r2SCAN with HSE06 band edges gives oxygen-site bromine (Br_O) in B-Ta2O5 (space group C2/c, No. 15) (4e site, 2-fold Ta coordination, ⟨d⟩ = 1.91 Å) (remark: such peaks were too low in GaN; this method missed its lab check on levels) a photoluminescence peak energy for radiative recombination of a conduction-band electron with the defect in charge state +2 of 3.07 eV.

HSE predicts that beryllium-site erbium (Er_Be) in α-BeO (atoms exchanged with reservoirs of the pure elements) (remark: the guest's 4f shell is frozen; not checked against measurements) has a formation energy at the VBM for charge state -3 of 32.16 eV.

ωB97X-D3(BJ) gives the gas-phase ligand exchange WH2Cp2 + SiH2I2 → WHCp2I + SiH3I a reacting W-H bond length in reactant 1 of 1.70 Å, a Mayer bond order of the first reactant's reacting tungsten–hydrogen bond of 0.90, a first reactant's Hirshfeld charge on tungsten of 0.17 e, a d(Si–I) of the reacting bond in the second reactant of 2.41 Å, a MBO of the reacting Si–I bond in reactant 2 of 1.18 and a Hirshfeld partial charge on the Si atom of the second reactant of 0.24 e.

r2SCAN with HSE06 band edges predicts that Ag on Mg's site in MgZn3Se4 (space group P-43m) (an ordered alloy, in the growth that favours it most, with chemical potentials relative to the elements of -0.18 eV for Ag and -2.9 eV for Mg) (remark: not checked against measurements) has a formation energy at the VBM for charge state -1 of 1.62 eV and a defect formation enthalpy with the Fermi energy at midgap of 0.30 eV.

r2SCAN+rVV10 gives antimony-site cadmium (Cd_Sb) in monoclinic BiSbTe3 (space group P2/m, No. 10) (alloy with ordered site occupancies) a Bader charge of the Cd atom in charge state -1 of 0.64 e.

r2SCAN+rVV10 predicts that initially bare α-quartz SiO2(0001), closed by siloxane bridges, after replacing 7.0 O per nm² by S (periodic surface cell, 1.44 nm² in area) has a shift of the vacuum level from the unmodified surface, relative to the potential deep in the slab of 0.00 eV.

r2SCAN-D4/SMD//B3LYP-D4 gives the aqueous reaction in which H2O2 combined with HCl oxidizes the silicon–silicon bond of SiHF2-SiH3 (a molecular model of silicon) (cluster + 3 explicit waters, 1 mol dm⁻³ etchant as a preassociated complex, competing non-lowest path, single-step oxidation) (remark: this method missed its lab check) a Gibbs free energy of activation ΔG‡ at 25 °C for the greatest climb from the reactants or any previously reached minimum of 39.5 kJ/mol.

PBEsol ΔSCF on r2SCAN+rVV10 geometries gives an O atom (in Cl3MoO; bonded to Mo) of the adsorbed product of the step MoOCl4 → MoOCl3* + Cl* on pristine rhodium (111) substrate (surface concentration Γ = 1.01 nm⁻²) (remark: not checked against measurements; the product may have lower forms) an O 1s binding energy shift relative to O bonded to Mo in gas-phase MoOCl4 (work function of the adsorbate-free surface added) of -3.84 eV.

r2SCAN+rVV10 predicts that trisilylamine adsorbed on fluorinated rutile TiO2(110), with 5.2 terminal F and 5.2 bridging F per nm² (associative (non-dissociative) adsorption at 0.87 nm⁻²) (remark: the gap nearly closes, so it's sensitive to the cell and method; the surface is metastable, as it has a lower form; at best metastable, as a reacted form is lower in r2SCAN+rVV10) has an adsorbate charge state from Bader charge analysis (net charge, electron gain negative) of 0.10 e and an adsorption-induced vacuum level shift of -0.16 eV.

r2SCAN+rVV10 gives the band of the Zn-O stretch of O bonded to Ga, In and Zn (mixed with the In-O stretch of O bonded to Ga, In and Zn; skeletal bend at Ga bonded to five O; one mode per cell) at the reacting site before the step O-H* + O-ZnEt* → (O)2Zn* + C2H6 (earlier: ZnEt2 binds at O-H and loses Et as C2H6) on InGaZnO4 (amorphous, surface OH: 6.9 nm⁻²) (computational cell 1.2 nm² in area) (remark: one small patch, and a learned potential made the glass) an average interatomic distance in the bonds that stretch of 1.874 Å, a longitudinal interatomic force constant (Cartesian IFC) of the bond of 11.4 eV/Å² and a participation of the named motion in the band of 41 %.

HSE gives F on O's site next to Ge on Y's site in cubic Y2O3 (space group Ia-3) (charge -1, spin 1/2, on the Y site with 6 O at a mean 2.28 Å, about C1 symmetry, nucleus: O with 3 Y at 2.13 to 2.22 Å, 3.39 Å from the atom with the most spin) an a_iso(¹⁷O) of -10.8 MHz, a ¹⁷O anisotropic HFCC A_aniso (A∥ = A_iso + 2A_aniso) of -1.84 MHz, an electric quadrupole interaction constant eQV_zz/h of O-17 of 1.25 MHz, an EFG asymmetry parameter η of 0.86, a net spin within the atom's Voronoi cell of 0.024 electrons and a s-orbital spin population in the atom's PAW sphere of 0.001 electrons.

r2SCAN-D4/SMD//B3LYP-D4 gives aqueous-phase scission of the aluminum–arsenic bond in Al(OH)2(H2O)-AsH2 (a molecular model for AlAs) by H3PO4 (with 3 extra explicit water molecules and 1 M etchant, route where the new group first attaches to the metal) (remark: this method missed its lab check; includes the metal's uptake of water; the metal may hold too few waters) a Gibbs free energy at 25 °C of the 3rd intermediate (bond uncleaved, newly coordinated non-aqua ligand on the metal) minus that of the isolated reactants of -76.2 kJ/mol and a relative Gibbs energy of the post-reaction complex (25 °C, separated reactants as zero) of -117.2 kJ/mol.

harmonic transition-state theory on rev-vdW-DF2 predicts that CH3CH2I* → CH2CH2I* + H* on Ru(0001) precovered with 2.0 CH2CHCHCH2/nm² (slab area 1.02 × 10⁻¹⁴ cm² per cell) (remark: this method missed its lab check on clean surfaces' barriers; the saddle is mainly another motion than the bond's breaking; further bonds break past the saddle) has a log₁₀ of the forward rate constant kf (s⁻¹) at 200 °C of 11.1, a log₁₀ of the forward rate constant kf (s⁻¹) at 300 °C of 11.4 and a log₁₀ of the forward rate constant kf (s⁻¹) at 400 °C of 11.5.

r²SCAN gives an extra Fe atom in OSG (SiCOH) with a methyl group on every Si (q = 0, ensemble mean over amorphous models, lowest-energy site in each) (remark: the glass is a bond-switching model) a Fe Bader charge of 1.05 e and a net spin magnetization of 4 Bohr magnetons.

GGA-PBEsol predicts that oxygen-site selenium (Se_O) in monoclinic HfO2 (threefold-coordinated O site, neutral, Se relaxed away from the lattice site) has an on-site IFC of Se (softest axis) of 8.7 eV/Å², a Se self-force constant in the principal direction of intermediate stiffness of 11.8 eV/Å² and a largest eigenvalue of the on-site force-constant matrix of Se of 30.9 eV/Å².

r2SCAN on HSE06 geometries predicts that N on O's site next to Zn on Al's site in α-Al2O3 (space group R-3c) (charge +1, spin 1/2, about C1 symmetry, nucleus: Al with 5 O at 1.86 to 1.96 Å and 1 N at 2.03 Å, 2.03 Å from the atom with the most spin) (remark: this charge is never the stable one; the isotropic part lacks core polarization) has an isotropic ²⁷Al HFCC of -21.2 MHz and a ²⁷Al anisotropic hyperfine constant b (A∥ = a + 2b) of 0.56 MHz.

HSE06 on r2SCAN geometries gives a Zn atom (neighbours O at 1.92, 2.02 and 2.19 Å; nearest metal Zn at 2.78 Å; 2.73 Å from the defect) with the most spin in its sphere at an O vacancy holding one H (charge 0; as H on metal; the missing O was bonded to 1 Ga and 3 Zn; nearest metals Zn at 1.7 Å, Zn at 2.0 Å, Ga at 2.2 Å, Zn at 2.7 Å and Zn at 3.0 Å) in amorphous gallium-zinc oxide (1:1 Ga:Zn) (remark: a learned potential made the glass; it may ionize in a larger cell; this form is never the stable one in HSE06) a s-orbital spin population in the atom's PAW sphere of 0.090 electrons, a p component of the local spin magnetization in the PAW sphere of 0.054 electrons and a spin-up minus spin-down d occupation in the atom's PAW sphere of 0.006 electrons.

PBEsol + harmonic transition-state theory on rescaled r2SCAN geometries and vibrations predicts that migration of the chlorine interstitial in tetragonal Nb4N3 (space group I4/mmm, No. 139) (Cl kicks out N and occupies its site en route, parallel to [001], the direction of fastest transport) (remark: not checked against measurements; the small cell strains the saddle, raising its energy; a lower path may have been missed; most of the impurity would be trapped at vacancies, so a measured diffusivity would be lower) has a log₁₀ D (D in m²/s) at 100 °C of -58.3, a log₁₀ D (D in m²/s) at 400 °C of -34.8, a log₁₀ D (D in m²/s) at 800 °C of -23.9, an activation energy for diffusion from the Arrhenius slope at 400 °C of 3.90 eV and a log10 D0 (D0 in m²/s, T = 400 °C) of -5.5.

ωB97M-V//ωB97X-D3(BJ) predicts that the F⁻ + ZrF3(PH3) dissociation channel of the weakly bound gas-phase adduct ZrF4(PH3)⁻ (remark: not checked against measurements) has a dissociation energy D_0 of 3.73 eV.

r²SCAN predicts that C_O in a stack of (001)-oriented m-HfO2 between (111)-oriented TiN electrodes (N = 6.3×10¹³ cm⁻², 1.4 Å from the electrode's outermost plane at interface 1, site with 2 Hf and 1 Ti bonds) (remark: one site in one model; the defect moves or rebonds away from this site) has a Bader electron transfer from the defect to the electrode of -0.76, a d_min of the C atom (bond to Ti) of 2.080 Å and a Bader partial charge of C of -2.05 e.

r²SCAN gives zinc-site arsenic (As_Zn) in cubic ordered Mg0.125Zn0.875Se (space group F-43m, No. 216) (ordered-alloy cell, site 4b, Se coordination number 4, mean interatomic distance to these Se atoms 2.47 Å) a no. of unpaired electrons for defect charge +2 of 1, a no. of unpaired electrons for defect charge +1 of 0.0, a no. of unpaired electrons for defect charge 0 of 1, a no. of unpaired electrons for defect charge -1 of 0.0, an on-site magnetic moment of As in the +2 charge state, integrated over the PAW sphere of 0.07 Bohr magnetons and an on-site magnetic moment of As in the 0 charge state, integrated over the PAW sphere of 0.35 Bohr magnetons.

r2SCAN+rVV10 gives the etch step I(g) → I (on its neighbour Si), with the surface's Si-Si parted (the first reaction of I• near the Si-Si back bond of (*Si)SiI3; once the site has reacted with 2 HI) on Si(111) whose top-layer Si atoms each carry one H (periodic surface cell, 1.15 nm² in area) (remark: its electronic state is in doubt) a d(Si–I) of the new bond in the product of 2.51 Å.

r2SCAN on r2SCAN+rVV10 geometries predicts that a 6-cation-layer (0001) free-standing slab of La2O3 in the hexagonal P-3m1 phase (indexed on a 3.9 × 3.9 × 6.1 Å cell, 2×2 cell, bare, doped with 2 N for O and 1 O vacancy per 53 Å² cell, dopants in the second cation layer) (remark: not checked against measurements) has a dopant solution energy referenced to NH3 (taken up) and H2O (released) of 3.999 eV per N and a change in vacuum-level offset upon doping (face nearer the dopants minus far face) of -0.47 eV.

optB88-vdW//rev-vdW-DF2 predicts that AlH3(N(CH3)3) on Al/Ni-terminated NiAl(110) with 2.1 PF3 nm⁻² preadsorbed (slab area 0.94 × 10⁻¹⁴ cm² per cell) (remark: the same calculation in rev-vdW-DF2 missed its lab check on clean surfaces) has a ΔE_ads (negative for stable adsorption) of -2.08 eV and a change in adsorbate binding energy from the clean surface (positive = weakened, negative = strengthened) of -0.25 eV.